Calculated properties

AlB₂N₃ [Cm], -3% uniaxial strain along [100], other dimensions held / PBE0 / calculated min. direct gap 5.402 eV
HgGa₄P₄Se [R3m] / HSEsol+SOC / calculated min. direct gap 1.440 eV
smithsonite (ZnCO₃) [R3̄c], at 1.5 GPa / DD-RSH-CAM / calculated min. direct gap 9.328 eV
Al₃P₂As [P3m1], +2.25% biaxial strain in the (0001) plane / ωB97X / calculated min. direct gap 7.412 eV
ordered In₀.₄Al₀.₆N [R3̄m] / DD-PBE0 / calculated min. direct gap 3.492 eV
NaLuSb₂O₆ [R3], on the lattice of NaLuBi2O6 / HISS / calculated min. direct gap 3.216 eV
AgPO₃ [C2/m], on the lattice of AgAsO3 / HISS+SOC / calculated min. direct gap 3.186 eV
Ru₂Ge₃ [P4̄c2], at 12 GPa / PBEsol / calculated min. direct gap 0.284 eV; vs measured: Ru2Ge3 (tetragonal high-temperature phase, P-4c2) at ambient pressure: band gap = 0.34 eV (high-temperature phase, gap derived from resistivity, resistivity vs temperature)